First-principles data

According to vdW-DF-cx, TiZrPb2O6 (#160) has a crystallographic density D_x of 8.08 g/cc and an energy above the convex hull of competing phases of 16 meV atom⁻¹.
According to r2SCAN+rVV10, Ba2SnTe3 (Imm2) has a crystallographic density D_x of 5.33 g/cc, an energy above the convex hull of competing phases of 48 meV atom⁻¹ and an E_coh of 4.03 eV atom⁻¹.
According to r²SCAN, SbO2 (Pna21) has a crystallographic density D_x of 6.52 g/cc, an energy above the convex hull of competing phases of -83 meV atom⁻¹ and an E_coh of 4.24 eV atom⁻¹. When SbO2 (Pna21) is measured, the density is 6.5 g/cm³ (cervantite). When SbO2 (phase not stated) is measured, the cohesive energy is 4.1853 eV per atom (0 K).
According to r2SCAN+rVV10, AuF5 (#15) has a crystallographic density D_x of 6.43 g/cc, an energy above the convex hull of competing phases of 72 meV atom⁻¹, an E_coh of 2.27 eV atom⁻¹ and a density of states at the Fermi level of 0.54 per eV per atom.
According to r2SCAN+rVV10, Ba2KTe2 (#129) has a crystallographic density D_x of 3.77 g/cc, an energy above the convex hull of competing phases of 62 meV atom⁻¹, an E_coh of 3.70 eV atom⁻¹ and a density of states at the Fermi level of 0.44 per eV per atom.
At the r²SCAN level, YRhB2 (Pnma) (no spin) shows a crystallographic density D_x of 7.06 g/cc, an E_coh of 6.26 eV atom⁻¹ and a density of states at the Fermi level of 0.09 per eV per atom.
According to r²SCAN, Hf2GeO6 (P-1) has a crystallographic density D_x of 8.85 g/cc and an E_coh of 6.85 eV atom⁻¹.
According to r2SCAN+rVV10, AgKCsSb (#57) has a crystallographic density D_x of 4.52 g/cc, an energy above the convex hull of competing phases of 10 meV atom⁻¹ and an E_coh of 2.40 eV atom⁻¹.
According to r²SCAN, defect pyrochlore TaCsTeO6 (#74) has a crystallographic density D_x of 6.49 g/cc and an E_coh of 5.28 eV atom⁻¹.
At the PBE level, CoReTa (#74) shows a crystallographic density D_x of 16.07 g/cc, an energy above the convex hull of competing phases of 105 meV atom⁻¹, an E_coh of 7.19 eV atom⁻¹ and a density of states at the Fermi level of 0.77 per eV per atom.
At the r2SCAN+U level, CeYSc2O6 (P21/m) shows a crystallographic density D_x of 5.42 g/cc and an energy above the convex hull of competing phases of 18 meV atom⁻¹.
According to r2SCAN+U, NiLi2TeO6 (#43) has a crystallographic density D_x of 4.79 g/cc and an energy above the convex hull of competing phases of 72 meV atom⁻¹.